Computed values

formula & symmetry & functional & remark & E_f [eV atom⁻¹] \\
\hline
Nb4ZnC2S & P-6m2 & SevenNet-0 (machine-learned potential) & - & -0.61 \\
TiSi₂S₆ & P3̄1m, trigonal & HSE06 & - & -0.67 \\
HfZrMoRh & P4mm, tetragonal & r²SCAN & - & -0.50 \\
ZnSiF₆ & R3̄, rhombohedral & SevenNet-0 (machine-learned potential) & - & -2.80 \\
CuInZrSe3 & P21/m & r2SCAN+rVV10 & - & -0.95 \\
Ba2GeI6 & R-3m & r2SCAN+rVV10 & doubtful: it includes the strain energy of another functional's geometry & -1.63 \\
Nb₃IrPd₂ & P4/mmm, tetragonal & vdW-DF2 & - & -0.36 \\
ZnHg3Se2Te2 & Cmm2 & HSE06 & - & -0.39 \\